{"compound": "InW3O9", "space_group": "P6mm", "method": "r2SCAN+U", "net μ_spin (SOC) [μB per formula unit]": 0.29}
{"compound": "PdSe6Br2", "space_group": "P-1", "system": "electrons", "method": "HSE06 with spin–orbit coupling", "maximum S²σ/τ at 300 K [×10¹⁰ W/(m K² s)]": 23, "maximum S²σ/τ at 600 K [×10¹⁰ W/(m K² s)]": 43, "maximum S²σ/τ at 900 K [×10¹⁰ W/(m K² s)]": 50}